First-principles data

TmPd₆Bi [Fm3̄m]; r2SCAN; ΔHf -0.57 eV/atom